{"compound": "(100)-oriented Sc4SiTe3 surface", "space_group": "I4/mmm, tetragonal", "system": "5.7 Å thin film", "method": "r²SCAN", "work function [eV]": 3.64}
{"compound": "Pt5AgSi", "space_group": "P4/mmm, tetragonal", "system": "Ga-for-Si substitution, 1/4 substitution", "method": "r2SCAN+SOC", "substitution energy [eV]": 1.11}
{"compound": "Hf3Ti3C2N4", "space_group": "P3m1", "system": "Nb substituting for Hf (site 2 of 3), 1 in 12", "method": "r2SCAN+SOC", "substitution energy [eV]": 1.28}
{"compound": "Co3Pt3Ni", "space_group": "R3m, rhombohedral", "system": "Pd-for-Pt substitution (next to 3 Ni and 9 Pt), x_Pd = 16.7%", "method": "r²SCAN", "density of states within about 0.4 eV of the Fermi level [states/eV per atom]": 0.988, "spin polarisation near the Fermi level [%]": -64.81, "net spin moment of the cell [μB]": 15.29, "largest spin moment on one atom [μB]": 2.133}
{"compound": "Rh4CoNi4", "space_group": "I4/mmm, tetragonal", "method": "PET-OMat-S (machine-learned potential)", "elastic constant C44 [GPa]": 139.0, "Poisson's ratio (Hill average)": 0.281, "longitudinal speed of sound in a polycrystal [km/s]": 5.606, "transverse speed of sound in a polycrystal [km/s]": 3.092, "elastic Debye temperature [K]": 443.7}
{"compound": "Nb3Au2", "space_group": "I4/mmm, tetragonal", "system": "Ag-for-Au substitution, 1/10 substitution", "method": "r²SCAN", "lattice constant a [Å]": 3.396, "lattice constant c [Å]": 15.34, "mean distance from the doped site to its 14 nearest neighbours [Å]": 3.036, "change in volume per atom [%]": -0.035}
{"compound": "YScCu2Ga2", "space_group": "P-3m1", "system": "Pb substituting for Ga, 1 in 12", "method": "PBEsol", "density of states within about 0.4 eV of the Fermi level [states/eV per atom]": 0.566}
{"compound": "HfZr2SnO8", "space_group": "P-42m, tetragonal", "method": "r²SCAN", "remark": "doubtful: two programs disagree under PBEsol", "calculated band gap [eV]": 4.47}
{"compound": "YNiGa", "space_group": "Pnma", "system": "neutral Ni-on-Y antisite, 24-atom cell", "method": "PBEsol", "density of states within about 0.4 eV of the Fermi level [states/eV per atom]": 0.661}
{"compound": "YSc3BiTe3", "space_group": "Amm2", "method": "LAK", "remark": "doubtful: it includes the strain energy of another functional's geometry", "formation energy [eV per atom]": -0.98}
{"compound": "Cr4Cu2CN", "space_group": "Pmm2, orthorhombic", "method": "LDA", "net magnetic moment [μB per atom]": 0.00}
{"compound": "Ti2Co3Ir3", "space_group": "R-3m, rhombohedral", "method": "r²SCAN", "elastic constant C33 [GPa]": 533.7, "elastic constant C44 [GPa]": 127.8, "Poisson's ratio (Hill average)": 0.267, "longitudinal speed of sound in a polycrystal [km/s]": 5.920, "transverse speed of sound in a polycrystal [km/s]": 3.339, "elastic Debye temperature [K]": 471.2}
{"compound": "(110)-oriented Co2NiCu2 surface", "space_group": "I4mm, tetragonal", "system": "6.9 Å thin film", "method": "HSE06", "remark": "doubtful: it includes the strain energy of another functional's geometry", "surface energy [J/m²]": 1.54}
{"compound": "Ca5Zn4Ge", "system": "(110) surface slab, ~10 Å thick, indexed on the ordered crystal's axes", "method": "mBEEF", "density of states within about 0.2 eV of the Fermi level [states/eV per atom]": 0.708}
{"compound": "Mg3Zn2Sn", "space_group": "P4/mmm, tetragonal", "method": "PBEsol", "remark": "doubtful", "density of states within about 0.4 eV of the Fermi level [states/eV per atom]": 0.331}
{"compound": "ScTi2Sb", "space_group": "Cmcm, orthorhombic", "method": "PET-MAD-S 1.6 (machine-learned potential)", "volume [Å³ per atom]": 20.4}
{"compound": "L21 MnCo2Sn", "method": "HSE06", "density of states within about 0.4 eV of the Fermi level [states/eV per atom]": 0.533, "spin polarisation near the Fermi level [%]": -58.07, "largest spin moment on one atom [μB]": 4.102, "expt.": "ordered moment = 3.6 μB (L2_1, for Mn)"}
{"compound": "BaPbOsO6", "space_group": "C2, monoclinic", "method": "r²SCAN", "calculated band gap [eV]": 0.63}
{"compound": "Ir8Al7Co", "space_group": "Cmmm, orthorhombic", "system": "intermediate pair configuration", "method": "HSE06", "remark": "doubtful: it includes the strain energy of another functional's geometry", "interaction energy of the pair (negative for attraction) [eV]": 0.414}
{"compound": "(100)-oriented TiPdNiAu surface", "space_group": "I-4m2, tetragonal", "system": "7.7 Å thin film", "method": "r²SCAN", "work function [eV]": 4.49}
{"compound": "SrPt4Ge12", "space_group": "Im-3, cubic", "system": "Si-for-Ge substitution, x_Si = 8.33%", "method": "PBEsol", "density of states within about 0.4 eV of the Fermi level [states/eV per atom]": 0.454}
{"compound": "(100)-oriented Sr2NbO4 surface", "space_group": "I4/mmm, tetragonal", "system": "10.0 Å thin film", "method": "PBEsol", "density of states within about 0.2 eV of the Fermi level [states/eV per atom]": 0.415}
{"compound": "Ga5Al2As4Sb3", "space_group": "Cm, monoclinic", "system": "Te-for-As substitution (site 4 of 4), 1/12 substitution", "method": "optB88-vdW", "remark": "doubtful: it includes the strain energy of another functional's geometry", "substitution energy [eV]": 0.48}
{"compound": "Bi4Ta2O11", "space_group": "P-1", "system": "P substituting for O (site 4 of 11), 1 in 22", "method": "r²SCAN", "net spin moment of the cell [μB]": 1, "largest spin moment on one atom [μB]": 0.466}